With ωB97M-V/C-PCM//B3LYP-D4, we obtain for the aqueous cleavage of the Sn-O bond of Sn(OH)3-OSn(OH)3 (a cluster model of SnO2) by HF (1 further explicit water, etchant at 1 mol/L, a path on which the metal first binds the new group) (remark: this method missed its lab check; the change with temperature is unreliable; the metal has fewer neighbors than in many solids, so may react far more easily than its film; the metal may hold too few waters; ωB97M-V's barriers on metals are below measured ones; forms with a further bridge, which can be much lower, were left out) a log10 of the Eyring rate per bond in s⁻¹ (80 °C, 1 mol/L of etchant) of 2.6.
Calculations on F⁻-promoted aqueous Si-Si hydrolysis in Si(SiH3)2(OH)-SiH3 (Si cluster model) (with 3 extra water molecules treated explicitly, 1 mol L⁻¹ etchant, direct pathway involving no adduct) with LC-ωPBE-D3(BJ)/SMD//B3LYP-D4 (remark: this method missed its lab check; the change with temperature is unreliable) yield a log10 of the Eyring rate per bond in s⁻¹ (80 °C, 1 mol/L of etchant) of -3.8.
Calculations on aqueous-phase Si–N bond cleavage by H2O in the silicon nitride model cluster Si(NH2)(OH)2-NHSiH3 (associative route in pure H₂O, 3 explicit waters in addition to the reactants) with ωB97M-V/C-PCM//B3LYP-D4 (remark: this method missed its lab check; the change with temperature is unreliable; ωB97M-V's Si-N barriers are far below those from measured etch rates) yield a log10 of the Eyring rate per bond in s⁻¹ (80 °C, in pure water) of 2.5 and a log10 of the Eyring rate per bond in s⁻¹ (160 °C, in pure water) of 2.9.
With ωB97M-V/C-PCM//B3LYP-D4, we obtain for In–As hydrolysis (cluster: In(OH)2(H2O)-AsH2, model for: InAs, reagent and solvent: water) (hydrolysis in pure H₂O, 3 explicit waters in addition to the reactants) (remark: this method missed its lab check; the change with temperature is unreliable; the metal has fewer neighbors than in many solids, so may react far more easily than its film; the metal may hold too few waters; ωB97M-V's barriers on metals are below measured ones) a log10 of the Eyring rate per bond in s⁻¹ (80 °C, in pure water) of -4.0 and a log10 of the Eyring rate per bond in s⁻¹ (160 °C, in pure water) of -2.6.
With r2SCAN-D4/SMD//B3LYP-D4, we obtain for Ti–O bond cleavage in Ti(OH)3-OTi(OH)3 (TiO2 cluster model) by HO2⁻ in aqueous solution with the anion's O–O bond left intact (3 additional explicit waters, etchant concentration 1 mol/L, via initial coordination of the entering group to the metal) (remark: this method missed its lab check; the change with temperature is unreliable; the metal has fewer neighbors than in many solids, so may react far more easily than its film; the metal may hold too few waters; ωB97M-V's barriers on metals are below measured ones; forms with a further bridge, which can be much lower, were left out) a log10 of the Eyring rate per bond in s⁻¹ (80 °C, 1 mol/L of etchant) of 5.0.
Calculations on WO2(OH)-OWO2OH + NH2OH(aq) (W–O cleavage, attack via the etchant's O, WO3 cluster model) (3 additional explicit waters, etchant concentration 1 mol/L, via initial coordination of the entering group to the metal) with ωB97M-V/C-PCM//B3LYP-D4 (remark: this method missed its lab check; the change with temperature is unreliable; rough, as its top isn't a saddle; B3LYP-D4 and ωB97M-V disagree, so the saddle may be misplaced; the metal has fewer neighbors than in many solids, so may react far more easily than its film; the metal may hold too few waters; ωB97M-V's barriers on metals are below measured ones; forms with a further bridge, which can be much lower, were left out) yield a log10 of the Eyring rate per bond in s⁻¹ (80 °C, 1 mol/L of etchant) of -2.4.
With PBE0-D3(BJ)/SMD//B3LYP-D4, we obtain for the aqueous cleavage of the Si-As bond of SiH2(OH)-AsH2 (a cluster model of arsenic-doped silicon) by water (3 further explicit waters, in pure water, direct path with no adduct) (remark: this method missed its lab check; the change with temperature is unreliable) a log10 of the Eyring rate per bond in s⁻¹ (80 °C, in pure water) of 0.4 and a log10 of the Eyring rate per bond in s⁻¹ (160 °C, in pure water) of 1.4.
With ωB97M-V/C-PCM//B3LYP-D4, we obtain for the aqueous cleavage of the Ge-H bond of Ge(GeH3)2(SiH3)-H (a cluster model of SiGe) by HF (3 further explicit waters, etchant at 1 mol/L, direct path with no adduct) (remark: this method missed its lab check; the change with temperature is unreliable; ωB97M-V's barriers for Ge and SiGe are far above those from measured etch rates) a log10 of the Eyring rate per bond in s⁻¹ (80 °C, 1 mol/L of etchant) of -13.9.
With PBE0-D3(BJ)/SMD//B3LYP-D4, we obtain for B–N bond cleavage in B(OH)2-NHSiH3 (a cluster model of SiBN) by F⁻ in aqueous solution (3 added explicit waters, c(etchant) = 1 mol/L, along the associative path) (remark: this method missed its lab check; the change with temperature is unreliable) a log10 of the Eyring rate per bond in s⁻¹ (80 °C, 1 mol/L of etchant) of 1.2.
With DLPNO-CCSD(T)/CBS//B3LYP-D4 plus ωB97M-V/SMD solvation, we obtain for the aqueous-phase F⁻ attack that cleaves the Si–N bond of the SiN_x model cluster SiF3-NH2 (3 added explicit waters, c(etchant) = 1 mol/L, along the associative path) (remark: this method missed its lab check; the change with temperature is unreliable; rough, as its top isn't a saddle; ωB97M-V's Si-N barriers are far below those from measured etch rates) a log10 of the Eyring rate per bond in s⁻¹ (80 °C, 1 mol/L of etchant) of 5.2.
Calculations on the aqueous cleavage of the Ge-Ge bond of GeH(OH)2-GeH3 (a cluster model of germanium) by HF (3 further explicit waters, etchant at 1 mol/L, associative path) with r2SCAN-D4/SMD//B3LYP-D4 (remark: this method missed its lab check; the change with temperature is unreliable; ωB97M-V's barriers for Ge and SiGe are far above those from measured etch rates) yield a log10 of the Eyring rate per bond in s⁻¹ (80 °C, 1 mol/L of etchant) of -8.4.
Calculations on the aqueous cleavage of the Si-Si bond of Si(OH)3-SiH3 (a cluster model of silicon) by H3PO4 (3 further explicit waters, etchant at 1 mol/L, associative path) with r2SCAN-D4/SMD//B3LYP-D4 (remark: this method missed its lab check; the change with temperature is unreliable) yield a log10 of the Eyring rate per bond in s⁻¹ (80 °C, 1 mol/L of etchant) of -2.4 and a log10 of the Eyring rate per bond in s⁻¹ (160 °C, 1 mol/L of etchant) of -1.6.
With ωB97M-V/C-PCM//B3LYP-D4, we obtain for Ge–Si bond oxidation by peracetic acid in water (GeH2(OH)–SiH3 cluster model of SiGe) (reactants plus 3 explicit H2O, etchant conc. 1 M, multistep oxidative route) (remark: this method missed its lab check; the change with temperature is unreliable; ωB97M-V's barriers for Ge and SiGe are far above those from measured etch rates) a log10 of the Eyring rate per bond in s⁻¹ (80 °C, 1 mol/L of etchant) of -0.8.
With ωB97M-V/C-PCM//B3LYP-D4, we obtain for the aqueous cleavage of the Si-O bond of Si(CH3)2(OH)-OSi(OH)3 (a cluster model of a low-k organosilicate) by HF2⁻ (3 further explicit waters, etchant at 1 mol/L, direct path with no adduct) (remark: this method missed its lab check; the change with temperature is unreliable; a lower path may exist) a log10 of the Eyring rate per bond in s⁻¹ (80 °C, 1 mol/L of etchant) of -0.8.
Calculations on neutral aqueous hydrolysis of the Si-O bond in the HSQ model cluster SiH3-OSiH3 (associative route in pure H₂O, 3 explicit waters in addition to the reactants) with DLPNO-CCSD(T)/CBS//B3LYP-D4 plus ωB97M-V/SMD solvation (remark: this method missed its lab check; the change with temperature is unreliable) yield a log10 of the Eyring rate per bond in s⁻¹ (80 °C, in pure water) of -3.6 and a log10 of the Eyring rate per bond in s⁻¹ (160 °C, in pure water) of -2.1.
With DLPNO-CCSD(T)/CBS//B3LYP-D4 plus ωB97M-V/SMD solvation, we obtain for the aqueous cleavage of the Si-Si bond of Si(OH)3-SiH3 (a cluster model of silicon) by NH2O⁻ (3 further explicit waters, etchant at 1 mol/L, associative path) (remark: this method missed its lab check; the change with temperature is unreliable; B3LYP-D4 and ωB97M-V disagree, so the saddle may be misplaced) a log10 of the Eyring rate per bond in s⁻¹ (80 °C, 1 mol/L of etchant) of 6.0.